Computed values

With r2SCAN+rVV10, we obtain for the reaction O-H* + RuCpEt(CO)2 → O-RuEt(CO)2* + CpH (RuCpEt(CO)2 = dicarbonyl(cyclopentadienyl)(ethyl)ruthenium) on amorphous SiO2 with 4.1 OH per nm² (1.45 nm² cell) (remark: one patch of a glass that a learned potential made; the reference surface relaxed to a lower form; the slab has a lower form) a Bader charge of the reacting O atom at the transition state of -1.52 e, a Bader charge of the reacting H atom at the transition state of 0.27 e and a Bader charge of the reacting Ru atom at the transition state of 0.87 e.
Calculations on a N interstitial defect in zinc blende ZnTe with DD-RSH-CAM yield a distance from the N atom to its nearest neighbour, Te (charge +1) of 1.94 Å, a distance from the N atom to its nearest neighbour, Zn (charge 0) of 1.94 Å, a distance from the N atom to its nearest neighbour, Zn (charge -1) of 1.88 Å and a distance from the N atom to its nearest neighbour, Zn (charge -3) of 1.94 Å.
With r2SCAN+rVV10//rev-vdW-DF2, we obtain for the elementary step CH3CHCH* → CH2CHCH* + H* at the Al/Ni-terminated (110) surface of NiAl (remark: the same calculation in rev-vdW-DF2 missed its lab check) an activation barrier from the adsorbed reactant of 1.28 eV.
With transition-state theory on r2SCAN+rVV10, we obtain for (cyclopentadienyl)tris(dimethylamido)hafnium adsorbed on a full inhibitor layer of 2,2,6,6-tetramethyl-3,5-heptanedione (enol) (bound by Hthd + OH* → C11H19O2* + H2O; 1.7 per nm²), less one molecule per cell, on amorphous HfO2 with 6.7×10¹⁴ OH/cm² (1.19 nm² cell) (remark: not checked against measurements; one patch of a glass that a learned potential made; with estimated vibrations) a Arrhenius activation energy of molecular desorption (250 °C) of 1.02 eV, a log10 of the prefactor of molecular desorption in s⁻¹ (250 °C) of 19.1, a log10 of the rate constant of molecular desorption in s⁻¹ (150 °C) of 6.9, a log10 of the rate constant of molecular desorption in s⁻¹ (250 °C) of 9.2 and a log10 of the rate constant of molecular desorption in s⁻¹ (350 °C) of 10.8.
Calculations on the migration of a substitutional Zn impurity atom into a neighboring V_Rh in Rh (rhodium) [No. 225] (2.69 Å jump with fractional vector 0, 0.5, 0.5) with PBEsol + a wind-force scattering model (remark: the same calculation in r2SCAN missed its lab check; its sign is often wrong in transition metals) yield an electron-wind coefficient K, the wind's effective charge times the resistivity (negative if pushed along the electron flow) (current along the jump) of 31 μΩ cm.
With HISS, we obtain for N on O's site in amorphous InGaZnO4 of low density (5.53 g/cm³) (at an O site originally bonded to Ga at 1.90 Å, Zn at 2.02 Å, In at 2.11 Å, Zn at 2.12 Å) (remark: a learned potential made the glass; not checked against measurements, and a related check on crystals missed; one site in one model) a transition level below conduction band (+1/-1) of 1.27 eV and a transition level above valence band (+1/-1) of 2.31 eV.
Calculations on the reaction IrCp(CO)2* → Ir(CO)2* + (Cp)* on Ir(111) with rev-vdW-DF2 (remark: this method puts whole depositions too far uphill) yield a reaction energy (each species adsorbed separately) of -0.21 eV.
Calculations on the reaction Ru(acac)2(CO)2 → Ru(acac)(CO)2* + acac* (with further changes of bonds; Ru(acac)2(CO)2 = bis(acetylacetonato)dicarbonylruthenium) on bare C54-TiSi2(001) (1.57 nm² cell) with rev-vdW-DF2//r2SCAN+rVV10 (remark: not checked against measurements; other bonds change too; the slab has a lower form) yield a reaction energy (from the separated reactants to the adsorbed products) of -4.16 eV.
With scalar-relativistic r2SCAN, we obtain for an isolated system of one neutral argon atom and one neutral cadmium atom (lowest electronic state found, spin-unrestricted) an expectation value of S² (2.2 Å apart) of 0.00, an expectation value of S² (2.4 Å apart) of 0.00, an expectation value of S² (2.6 Å apart) of 0.00, an expectation value of S² (2.8 Å apart) of 0.00, an expectation value of S² (3 Å apart) of 0.00 and an expectation value of S² (3.25 Å apart) of 0.00.
Calculations on the gas-phase dissociative ionization e⁻ + Si(nPr)(OMe)3 → Si(OMe)3⁺ + nPr + 2 e⁻ with r2SCAN-D4//ωB97X-D3(BJ) (remark: not checked against measurements) yield a thermochemical threshold energy at 0 K of 9.84 eV.
Calculations on CCCCC* → CCCC* + C* on Si-terminated Mo3Si(110) with rev-vdW-DF2 (remark: not checked against measurements) yield a reaction energy (each species adsorbed separately) of 0.97 eV.
With DFT-r2SCAN, we obtain for Ru on Ge's site in diamond-cubic Ge [Fd-3m] (net spin 0 μB at charge 0 and 1 μB at charge -1) (remark: one charge would lose its carrier to a band; depends on the cell's size; this method missed its lab check) a transition level above valence band (0/-1) of 0.53 eV and a transition level below conduction band (0/-1) of -0.08 eV.
Calculations on CH3CH on the N/Ti-terminated (100) surface of TiN with r2SCAN+rVV10//rev-vdW-DF2 (remark: the same calculation in rev-vdW-DF2 missed its lab check) yield a formation energy (against CH4(g) and H2(g)) of 2.53 eV.
With ωB97M-V//PBE0-D3(BJ), we obtain for the gas-phase reaction W(tBu)Cl5 → WCl5 + tBu (remark: unsure, as CCSD(T) disagrees; spin-orbit coupling is treated only roughly) a bond dissociation enthalpy at 298 K of 43.5 kJ/mol, a Gibbs energy of reaction at 298 K and 1 bar of -19 kJ/mol, a Gibbs energy of reaction at 500 K and 1 bar of -60 kJ/mol and a Gibbs energy of reaction at 700 K and 1 bar of -100 kJ/mol.
Calculations on tricarbonyl(trimethylenemethane)ruthenium adsorbed on a full inhibitor layer of (dimethylamino)trimethylsilane (bound by SiMe3(NMe2) + H* → SiC3H9* + C2H7N; 2.5 per nm²) on amorphous Si2N2O with 1.7 NH2, 3.4 OH and 3.4 NH per nm² (1.18 nm² cell, gas at 10 Pa) with transition-state theory on optB88-vdW//r2SCAN+rVV10 (remark: not checked against measurements; one patch of a glass that a learned potential made; the slab has a lower form; with estimated vibrations) yield a log10 of the equilibrium fractional coverage by the intact molecule, ignoring reactions (250 °C) of -8.7.
With optB88-vdW//rev-vdW-DF2, we obtain for the reaction TaNF2* + H* → TaNF* + HF* on N-terminated ε-TaN(10-11) (remark: the same calculation in rev-vdW-DF2 missed its lab check; the saddle is only one stage's, and another may be higher; freeing the products takes more than this barrier; DFT didn't follow the whole path; a reactant or product has no intact minimum) an activation barrier from the separately adsorbed reactants of 3.18 eV.